The (0001) surface of HfTiN (P-3m1) was studied in r2SCAN, where its WF equals 4.60 eV.

Within r2SCAN, the (10-11) surface of BaPd3Ga2 (P6/mmm) is found to have a WF of 3.54 eV.

Within r2SCAN, Tb2Ir2Ge(11-1) surface (C2/c, #15) is found to have a WF of 3.34 eV.

HfZn2Al(111) surface (P4/mmm, #123) was studied in PBEsol, where its WF equals 4.22 eV.

Within r2SCAN, Sc4Ir3Zn(101) surface (I4/mmm, #139) is found to have a WF of 3.66 eV.

Within PBEsol, WPd7(114) surface (I4/mmm, #139) is found to have a WF of 5.17 eV.

thorium dodecaboride(211) surface (Fm-3m, #225) was studied in r2SCAN+rVV10, where its WF equals 4.51 eV.

Sc4Bi3Te(201) surface (Cmmm, #65) was studied in PBEsol, where its WF equals 3.91 eV.

hexagonal Sb2Te(01-13) surface (P-3m1, #164) was studied in vdW-DF3-opt2, where its WF equals 4.50 eV.

The (151) surface of TiGeSi (Cmcm) was studied in r2SCAN, where its WF equals 4.27 eV.

Within r2SCAN+rVV10, Y3Pd2(11-20) surface (R-3, #148) is found to have a WF of 3.02 eV.

Within r2SCAN+rVV10, the (001) surface of Sc5GeTe4 (I4/m) is found to have a WF of 3.44 eV.

Within r2SCAN, Hf2ZrN(021) surface (Cmmm, #65) is found to have a WF of 3.32 eV.

The (112) surface of Ta2Ni5 (Ibam) (no spin) was studied in r2SCAN, where its WF equals 4.60 eV.

Within r2SCAN+rVV10, the (103) surface of CaCo2Si2 (I4/mmm) (no spin) is found to have a WF of 3.92 eV.

Within r2SCAN, YSnGe(021) surface (Cmcm, #63) is found to have a WF of 4.43 eV.

Within r2SCAN+rVV10, CuAl5(103) surface (P4/mmm, #123) is found to have a WF of 4.21 eV.

Within PBEsol, the (111) surface of La3Ru8B6 (Fmmm) is found to have a WF of 3.42 eV.

Within r2SCAN+rVV10, Pd7Se2(012) surface (P2_1/c, #14) is found to have a WF of 5.00 eV.

TaV2C(021) surface (Cmcm, #63) was studied in r2SCAN+rVV10, where its WF equals 4.45 eV.

Within r2SCAN, the (110) surface of ZrCu4Ag (F-43m) is found to have a WF of 4.48 eV.

Within r2SCAN, the (100) surface of Pd5Al3 (I4/mmm) is found to have a WF of 4.66 eV.

The (101) surface of HfTi2Al5 (I4/mmm) was studied in r2SCAN, where its WF equals 4.21 eV.

Within r2SCAN+rVV10, NiMo2S4(0001) surface (P-3m1, #164) (non-spin-polarized) is found to have a WF of 4.75 eV.

Cs2Au3Bi5(100) surface (Ibam, #72) was studied in r2SCAN+rVV10, where its WF equals 2.07 eV.

Within r2SCAN+rVV10, Eu3HgO(211) surface (Pm-3m, #221) is found to have a WF of 2.59 eV.

The (20-1) facet of ZnNi2O3(O2) (C2/m, #12) was studied in r2SCAN, where its WF equals 5.87 eV.

Within r2SCAN+rVV10, Sc3CuSi2(013) surface (Pnma, #62) is found to have a WF of 4.06 eV.

NbPd6Ag(112) surface (P4/mmm, #123) was studied in r2SCAN, where its WF equals 4.86 eV.

Within r2SCAN, Na6CuGe2(01-12) surface (R-3m, #166) is found to have a WF of 2.42 eV.

Within r2SCAN, the (100) surface of RuIn2 (P4/mmm) is found to have a WF of 4.10 eV.

Within r2SCAN+rVV10, Zr2Au3(110) surface (P4/nmm, #129) is found to have a WF of 4.35 eV.